rev-vdW-DF2 predicts that tantalum arsenide (TaAs) in I4₁md has a calculated band gap of 0.00 eV.